DFT results

With r²SCAN+rVV10 on rescaled rev-vdW-DF2 geometries, we obtain for outward diffusion of O at the Si-terminated hexagonal MoSi2(10-11) surface (1.4 O atoms/nm², from its most stable site up to 2.15 Å deep to that on the surface) (remark: not checked against measurements; a host atom moved far off its site; the saddle leads to a state with a displaced host atom; not the effective barrier, as the route passes a lower minimum that would trap the atom) an E$_{TS}$ − E$_{IS}$ without zero-point energy of 0.08 eV.
With rev-vdW-DF2, we obtain for N diffusion from a deeper to a shallower site at Al/Rh-terminated RhAl(110) (θ_N = 5.3 nm⁻² (4 atoms/cell), least-bound atom, IS: lowest minimum at depth 2.15–4.3 Å, FS: lowest subsurface minimum at depth ≤ 2.15 Å, rest of the adlayer still adsorbed) (remark: not checked against measurements; not the effective barrier, as the route passes a lower minimum that would trap the atom) an E$_{TS}$ − E$_{IS}$ without zero-point energy of 0.83 eV.
Calculations on outward diffusion of Cl at the Si-terminated IrSi(011) surface (axes b < a < c, 1.3 Cl atoms/nm², from its most stable site 2.15 to 4.3 Å deep to that up to 2.15 Å deep) with rev-vdW-DF2 (remark: not checked against measurements; a whole plane shifted sideways, so it may depend on the slab's size; metastable, as a structure with a displaced host atom lies lower; the saddle leads to a state with a displaced host atom; not the effective barrier, as the route passes a lower minimum that would trap the atom) yield an E$_{TS}$ − E$_{IS}$ without zero-point energy of 1.12 eV.
Calculations on outward hopping of P at the Si termination of TaSi$_2$(10$\bar{1}$2) (1.0 × 10¹⁴ P atoms/cm², migration from the most favorable site 2.15–4.3 Å deep to the most favorable one no deeper than 2.15 Å) with RPBE on rescaled rev-vdW-DF2 geometries (remark: not checked against measurements; metastable, as a structure with a displaced host atom lies over 1 eV lower; a lower route may have been missed; the saddle leads to a state with a displaced host atom; not the effective barrier, as the route passes a lower minimum that would trap the atom) yield an E$_{TS}$ − E$_{IS}$ without zero-point energy of 0.18 eV.
With rev-vdW-DF2, we obtain for hydrogen outdiffusion at the iridium (111) surface (θ_H = 10.3 nm⁻² (6 atoms/cell), least-bound atom, IS: lowest minimum at depth 2.15–4.3 Å, FS: lowest subsurface minimum at depth ≤ 2.15 Å, rest of the adlayer still adsorbed) (remark: not checked against measurements; not the effective barrier, as the route passes a lower minimum that would trap the atom) an E$_{TS}$ − E$_{IS}$ without zero-point energy of 0.31 eV.
Calculations on outward O diffusion at the Al-terminated (110) surface of γ-TiAl (indices of the four-atom cell, the most weakly bound atom of an adsorbed layer of 4.4 O atoms/nm² (3 per cell), with the others left on the surface, from its most stable site 2.15 to 5 Å deep to that up to 2.15 Å deep) with BEEF-vdW on rescaled rev-vdW-DF2 geometries (remark: not checked against measurements; the shallow and deep sites lie at nearly one depth; not the effective barrier, as the route passes a lower minimum that would trap the atom) yield an E$_{TS}$ − E$_{IS}$ without zero-point energy of 0.86 eV.